First-principles data

crystal & symmetry & case & method & remark & result \\
\hline
c-BN & - & silicon atom occupying a boron lattice site next to an oxygen atom occupying a nitrogen lattice site, charge +1, spin 1/2, about Cs symmetry, nucleus: B with 4 N at 1.53 to 1.57 Å, 2.51 Å from the atom with the most spin, mean of 2 alike & r²SCAN on HSE06 geometries & this charge is never the stable one & e²qQ/h for ¹¹B 0.50 MHz; spin density integrated over the atom's Voronoi cell 0.016 electrons \\
MgO & Fm-3m & titanium atom occupying a magnesium lattice site next to a boron atom occupying a magnesium lattice site, charge -1, spin 1, about Cs symmetry, nucleus: B with 1 O at 1.35 Å, 1 Ti at 2.17 Å and 2 Mg at 2.51 Å, part of the defect, 2.17 Å from the atom with the most spin & PBEsol on HSE06 geometries & the sign means little, as η is near 1 & e²qQ/h for ¹¹B -2.56 MHz \\